Within LAK with a full core hole on r²SCAN geometries, an O atom (neighbours Ga at 1.84 Å (which has 4 O), Ga at 1.88 Å (3 O), Zn at 1.94 Å (4 O); 2.94 Å from the defect) at an O vacancy (charge 0; the missing O was bonded to 3 Ga; nearest metals Ga at 1.4 Å, Ga at 1.9 Å, Ga at 2.7 Å, Zn at 3.2 Å and Ga at 3.5 Å) in amorphous gallium-zinc oxide (2:1 Ga:Zn) (broadening width 1 eV, energies corrected to reproduce the experimental peak in ZnO) (remark: such values missed their lab check; a learned potential made the glass) is found to have an O K-edge absorption onset at a cross section of 0.25 Mb of 532.37 eV, an intensity-weighted mean energy of the O K-edge absorption (528–548 eV) of 538.90 eV, a photon energy of the 1st of 2 absorption maxima at the oxygen K edge of 537.4 eV and a position of the 2nd of 2 oxygen K-edge absorption peaks of 545.4 eV. An O atom (neighbours Ga at 1.85 Å (which has 4 O), Zn at 1.88 Å (4 O), Ga at 1.92 Å (4 O)) in amorphous 1:3:2 indium-gallium-zinc oxide (defect-free, melt-quenched sample 8, broadened by 1 eV, energy scale aligned to the experimental peak of ZnO) was studied in LAK with a full core hole on r²SCAN geometries (remark: such values missed their lab check; a learned potential made the glass), where its O K-edge absorption onset at a cross section of 0.25 Mb equals 532.83 eV, its intensity-weighted mean energy of the O K-edge absorption (528–548 eV) equals 538.63 eV, its photon energy of the 1st of 3 absorption maxima at the oxygen K edge equals 534.9 eV, its position of the 2nd of 3 oxygen K-edge absorption peaks equals 537.9 eV and its O K-edge photoabsorption peak location (no. 3 of 3) equals 545.1 eV. Within r²SCAN with a full core hole, an O atom (neighbours In at 2.02 Å (which has 5 O), In at 2.08 Å (5 O), In at 2.17 Å (6 O), In at 2.58 Å (6 O)) in amorphous 5:1:6 indium-gallium-zinc oxide (defect-free, melt-quenched sample 6, broadened by 1 eV, energy scale aligned to the experimental peak of ZnO) (remark: such values missed their lab check; a learned potential made the glass) is found to have an O K-edge absorption onset at a cross section of 0.25 Mb of 531.21 eV, an intensity-weighted mean energy of the O K-edge absorption (528–548 eV) of 538.29 eV, a photon energy of the 1st of 2 absorption maxima at the oxygen K edge of 532.9 eV and a position of the 2nd of 2 oxygen K-edge absorption peaks of 539.4 eV. Within r²SCAN with a full core hole, a random O atom in amorphous indium-gallium oxide (1:2 In:Ga) (undefected) (remark: such values missed their lab check; a learned potential made the glass) is found to have a mean O K-edge onset energy of the 8 sites coordinated by 2 In and 2 Ga (at a cross section of 0.25 Mb, 1 eV broadening, aligned to the experimental ZnO peak) of 532.27 eV, a mean O K-edge onset energy of the 4 sites coordinated by 3 In and 1 Ga (at a cross section of 0.25 Mb, 1 eV broadening, aligned to the experimental ZnO peak) of 532.06 eV, a mean O K-edge onset energy of the 21 sites coordinated by 1 In and 2 Ga (at a cross section of 0.25 Mb, 1 eV broadening, aligned to the experimental ZnO peak) of 532.44 eV, a centre of gravity of the oxygen K-edge absorption spectrum over 528–548 eV, with 1 eV broadening and calibration to the measured peak of ZnO, averaged across 64 sites of 538.67 eV, a normalized first moment of the O K-edge XAS over 528–548 eV (1 eV broadening, energy axis aligned to the experimental ZnO peak, lowest of 64 sites) of 538.01 eV and a highest of 64 site-resolved oxygen K-edge absorption centroids (taken from 528 to 548 eV, spectra broadened by 1 eV and calibrated to the experimental ZnO peak) of 539.54 eV. Within r²SCAN with a full core hole, an O atom (of a hydroxyl; neighbours In at 2.08 Å (which has 6 O), In at 2.13 Å (6 O), Zn at 2.15 Å (5 O); H at 1.005 Å; 1.01 Å from the defect) at interstitial H (charge +1; as a hydroxyl; nearest metals In at 2.5 Å, Ga at 2.5 Å, In at 2.6 Å, In at 2.7 Å and Zn at 2.8 Å) in amorphous 3:1:2 indium-gallium-zinc oxide (broadening width 1 eV, energies corrected to reproduce the experimental peak in ZnO) (remark: such values missed their lab check; a learned potential made the glass) is found to have an O K-edge absorption onset at a cross section of 0.25 Mb of 533.22 eV, an intensity-weighted mean energy of the O K-edge absorption (528–548 eV) of 539.75 eV, a photon energy of the 1st of 3 absorption maxima at the oxygen K edge of 534.3 eV, a position of the 2nd of 3 oxygen K-edge absorption peaks of 539.8 eV and an O K-edge photoabsorption peak location (no. 3 of 3) of 542.1 eV. An O atom (of a hydroxyl; neighbours Zn at 2.07 Å (which has 4 O), In at 2.13 Å (6 O), In at 2.19 Å (5 O); H at 0.998 Å; 1.0 Å from the defect) at interstitial H (charge +1; as a hydroxyl; nearest metals Zn at 2.4 Å, Zn at 2.4 Å, In at 2.5 Å, In at 2.6 Å and Ga at 2.7 Å) in amorphous 2:1:2 indium-gallium-zinc oxide (broadening width 1 eV, energies corrected to reproduce the experimental peak in ZnO) was studied in LAK with a full core hole on r²SCAN geometries (remark: such values missed their lab check; a learned potential made the glass), where its O K-edge absorption onset at a cross section of 0.25 Mb equals 533.96 eV, its intensity-weighted mean energy of the O K-edge absorption (528–548 eV) equals 539.64 eV, its photon energy of the 1st of 2 absorption maxima at the oxygen K edge equals 535.3 eV and its position of the 2nd of 2 oxygen K-edge absorption peaks equals 539.1 eV. Within LAK with a full core hole on r²SCAN geometries, an O atom (neighbours Ga at 1.85 Å (which has 5 O), Ga at 2.08 Å (5 O), In at 2.22 Å (6 O)) in amorphous 2:3:1 indium-gallium-zinc oxide (defect-free, melt-quenched sample 6, broadened by 1 eV, energy scale aligned to the experimental peak of ZnO) (remark: such values missed their lab check; a learned potential made the glass) is found to have an O K-edge absorption onset at a cross section of 0.25 Mb of 531.47 eV, an intensity-weighted mean energy of the O K-edge absorption (528–548 eV) of 538.44 eV, a photon energy of the 1st of 3 absorption maxima at the oxygen K edge of 533.1 eV, a position of the 2nd of 3 oxygen K-edge absorption peaks of 534.7 eV and an O K-edge photoabsorption peak location (no. 3 of 3) of 538.6 eV. Within r²SCAN with half a core hole, an O atom (neighbours In at 2.09 Å (which has 5 O), In at 2.11 Å (6 O), In at 2.28 Å (6 O), In at 2.46 Å (6 O)) in amorphous indium-gallium oxide (2:1 In:Ga) (defect-free, melt-quenched sample 6, broadened by 1 eV, energy scale aligned to the experimental peak of ZnO) (remark: such values missed their lab check; a learned potential made the glass) is found to have an O K-edge absorption onset at a cross section of 0.25 Mb of 531.37 eV, an intensity-weighted mean energy of the O K-edge absorption (528–548 eV) of 538.57 eV, a photon energy of the 1st of 4 absorption maxima at the oxygen K edge of 533.2 eV, a position of the 2nd of 4 oxygen K-edge absorption peaks of 538.2 eV, an O K-edge photoabsorption peak location (no. 3 of 4) of 540.3 eV and a 4th peak energy in O K-XANES (of 4 peaks) of 546.0 eV. An O atom (of a hydroxyl; neighbours Zn at 2.13 Å (which has 4 O), In at 2.24 Å (6 O), In at 2.40 Å (5 O); H at 0.990 Å; 0.99 Å from the defect) at interstitial H (charge +1; as a hydroxyl; nearest metals Zn at 2.2 Å, In at 2.6 Å, In at 2.7 Å, In at 2.7 Å and In at 2.9 Å) in amorphous indium-zinc oxide (1:1 In:Zn) (broadening width 1 eV, energies corrected to reproduce the experimental peak in ZnO) was studied in LAK with a full core hole on r²SCAN geometries (remark: such values missed their lab check; a learned potential made the glass), where its O K-edge absorption onset at a cross section of 0.25 Mb equals 533.17 eV, its intensity-weighted mean energy of the O K-edge absorption (528–548 eV) equals 539.15 eV, its photon energy of the 1st of 2 absorption maxima at the oxygen K edge equals 535.1 eV and its position of the 2nd of 2 oxygen K-edge absorption peaks equals 539.4 eV. Within LAK with a full core hole on r²SCAN geometries, a random O atom in InGaZnO4 (amorphous, low density, 5.53 g/cm³) (undefected) (remark: such values missed their lab check; a learned potential made the glass) is found to have a mean O K-edge onset energy of the 4 sites coordinated by 1 Ga and 3 Zn (at a cross section of 0.25 Mb, 1 eV broadening, aligned to the experimental ZnO peak) of 531.98 eV, a ⟨E_onset⟩ of the O K edge (mean of 5 sites coordinated to 2 In + 1 Ga + 1 Zn, σ_abs = 0.25 Mb, broadening 1 eV, aligned to exp. ZnO peak) of 532.00 eV, a mean O K-edge onset energy of the 5 sites coordinated by 2 In and 2 Zn (at a cross section of 0.25 Mb, 1 eV broadening, aligned to the experimental ZnO peak) of 531.63 eV, a 4-site average of the K-shell photoabsorption threshold E_th of O in 4-fold In coordination (0.25 Mb crossing, 1 eV smearing, calibrated to the experimental ZnO peak position) of 531.66 eV and a mean O K-edge onset energy of the 6 sites coordinated by 1 In and 2 Ga (at a cross section of 0.25 Mb, 1 eV broadening, aligned to the experimental ZnO peak) of 532.37 eV. Within r²SCAN with a full core hole, an O atom (neighbours Zn at 1.94 Å (which has 4 O), Zn at 1.98 Å (4 O), Zn at 2.01 Å (4 O), Zn at 2.17 Å (5 O); 2.06 Å from the defect) at an O vacancy (charge +2; the missing O was bonded to 4 Zn; nearest metals Zn at 1.9 Å, Zn at 2.0 Å, Zn at 2.2 Å, Zn at 2.5 Å and Zn at 3.4 Å) in amorphous 1:1:4 indium-gallium-zinc oxide (broadening width 1 eV, energies corrected to reproduce the experimental peak in ZnO) (remark: such values missed their lab check; a learned potential made the glass; includes a lasting rearrangement of the glass) is found to have an O K-edge absorption onset at a cross section of 0.25 Mb of 531.51 eV, an intensity-weighted mean energy of the O K-edge absorption (528–548 eV) of 538.66 eV, a photon energy of the 1st of 2 absorption maxima at the oxygen K edge of 535.3 eV and a position of the 2nd of 2 oxygen K-edge absorption peaks of 543.7 eV. Within LAK with a full core hole on r²SCAN geometries, an O atom (neighbours Ga at 1.85 Å (which has 4 O), Ga at 1.91 Å (4 O), Ga at 1.96 Å (4 O); 2.23 Å from the defect) at an O vacancy (charge +2; the missing O was bonded to 3 Ga; nearest metals Ga at 1.8 Å, Ga at 2.3 Å, Ga at 2.4 Å, Ga at 2.5 Å and In at 3.5 Å) in amorphous In-Ga oxide (In:Ga = 1:5) (1 eV broadening, energy scale calibrated to ZnO's measured peak) (remark: such values missed their lab check; a learned potential made the glass) is found to have an O K-edge absorption onset at a cross section of 0.25 Mb of 532.93 eV, an intensity-weighted mean energy of the O K-edge absorption (528–548 eV) of 538.53 eV, a photon energy of the 1st of 2 absorption maxima at the oxygen K edge of 534.2 eV and a position of the 2nd of 2 oxygen K-edge absorption peaks of 539.9 eV. Within r²SCAN with half a core hole, an O atom (neighbours Ga at 1.77 Å (which has 4 O), Ga at 1.78 Å (4 O); 2.84 Å from the defect) at an O vacancy (charge +2; the missing O was bonded to 3 Ga; nearest metals Ga at 2.2 Å, Ga at 2.4 Å, Ga at 2.5 Å, Ga at 2.5 Å and Ga at 2.8 Å) in amorphous Ga-Zn oxide (Ga:Zn = 5:1) (1 eV broadening, energy scale calibrated to ZnO's measured peak) (remark: such values missed their lab check; a learned potential made the glass; includes a lasting rearrangement of the glass) is found to have an O K-edge absorption onset at a cross section of 0.25 Mb of 531.76 eV, an intensity-weighted mean energy of the O K-edge absorption (528–548 eV) of 538.80 eV, a photon energy of the 1st of 4 absorption maxima at the oxygen K edge of 535.7 eV, a position of the 2nd of 4 oxygen K-edge absorption peaks of 540.4 eV, an O K-edge photoabsorption peak location (no. 3 of 4) of 542.5 eV and a 4th peak energy in O K-XANES (of 4 peaks) of 545.3 eV. An O atom (neighbours Ga at 1.79 Å (which has 4 O), Zn at 1.99 Å (5 O), In at 2.17 Å (6 O); 3.92 Å from the defect) at an O vacancy (charge 0; the missing O was bonded to 2 In, 1 Ga and 1 Zn; nearest metals In at 1.7 Å, Ga at 1.8 Å, Zn at 2.2 Å, In at 2.4 Å and In at 3.4 Å) in amorphous 3:2:1 indium-gallium-zinc oxide (broadening width 1 eV, energies corrected to reproduce the experimental peak in ZnO) was studied in LAK with a full core hole on r²SCAN geometries (remark: such values missed their lab check; a learned potential made the glass), where its O K-edge absorption onset at a cross section of 0.25 Mb equals 531.59 eV, its intensity-weighted mean energy of the O K-edge absorption (528–548 eV) equals 538.41 eV, its photon energy of the 1st of 3 absorption maxima at the oxygen K edge equals 534.7 eV, its position of the 2nd of 3 oxygen K-edge absorption peaks equals 536.6 eV and its O K-edge photoabsorption peak location (no. 3 of 3) equals 539.1 eV. An O atom (neighbours Ga at 1.84 Å (which has 4 O), Zn at 1.89 Å (4 O), Zn at 1.94 Å (4 O)) in amorphous gallium-zinc oxide (1:2 Ga:Zn) (defect-free, melt-quenched sample 5, broadened by 1 eV, energy scale aligned to the experimental peak of ZnO) was studied in r²SCAN with a full core hole (remark: such values missed their lab check; a learned potential made the glass), where its O K-edge absorption onset at a cross section of 0.25 Mb equals 532.34 eV, its intensity-weighted mean energy of the O K-edge absorption (528–548 eV) equals 538.51 eV, its photon energy of the 1st of 3 absorption maxima at the oxygen K edge equals 534.5 eV, its position of the 2nd of 3 oxygen K-edge absorption peaks equals 536.4 eV and its O K-edge photoabsorption peak location (no. 3 of 3) equals 542.6 eV. Within LAK with a full core hole on r²SCAN geometries, an O atom (neighbours Ga at 1.83 Å (which has 4 O), Zn at 1.85 Å (3 O), Zn at 2.01 Å (4 O); 2.59 Å from the defect) at an O vacancy (charge 0; the missing O was bonded to 2 Ga and 1 Zn; nearest metals Ga at 1.5 Å, Ga at 1.6 Å, Zn at 2.4 Å, Ga at 3.3 Å and Zn at 3.5 Å) in amorphous 1:3:6 indium-gallium-zinc oxide (broadening width 1 eV, energies corrected to reproduce the experimental peak in ZnO) (remark: such values missed their lab check; a learned potential made the glass) is found to have an O K-edge absorption onset at a cross section of 0.25 Mb of 531.83 eV, an intensity-weighted mean energy of the O K-edge absorption (528–548 eV) of 538.75 eV, a photon energy of the 1st of 3 absorption maxima at the oxygen K edge of 534.6 eV, a position of the 2nd of 3 oxygen K-edge absorption peaks of 537.8 eV and an O K-edge photoabsorption peak location (no. 3 of 3) of 543.6 eV.